DFT-PBEsol gives AlB2N3 (P3m1) (+2% biaxial strain in the (11-20) plane) a strain energy per atom of 12.34 meV per atom and an average in-plane stress (tensile positive) of 13.03 GPa. LAK predicts that delafossite silver aluminium oxide (R-3m) (+0.5% biaxial strain in the (0001) plane) has a strain energy per atom of 0.534 meV per atom and an average in-plane stress (tensile positive) of 1.842 GPa. SCAN+rVV10 gives rock-salt zinc monoxide (Fm-3m) (+1.5% uniaxial strain along [001]) a strain energy per atom of 0.811 meV per atom and an applied uniaxial stress (σ > 0 for tension) of 1.888 GPa. DFT-PBEsol gives cubic zinc(II) sulfide (+3% shear strain between [110] and [001]) a strain energy per atom of 2.640 meV per atom and a shearing stress (τ) of 1.462 GPa. BEEF-vdW predicts that Cd6Zn2SSe7 (P3m1) (+4.5% biaxial strain in the (0001) plane) has a strain energy per atom of 24.37 meV per atom and an average in-plane stress (tensile positive) of 3.039 GPa. DFT (LDA) predicts that montroydite (mercury oxide) (Pnma) (+2.25% shear strain between [100] and [001]) has a strain energy per atom of 0.233 meV per atom and a shearing stress (τ) of 0.218 GPa. DFT-r2SCAN predicts that rock-salt NaCl (Fm-3m) (+0.8% biaxial strain in the (110) plane) has a strain energy per atom of 0.264 meV per atom and an average in-plane stress (tensile positive) of 0.466 GPa. r²SCAN+SOC predicts that Pb4Cd2Se5Te (P-3m1) (+1.5% biaxial strain in the (0001) plane, other dimensions held) has a strain energy per atom of 4.597 meV per atom and an average in-plane stress (tensile positive) of 1.698 GPa.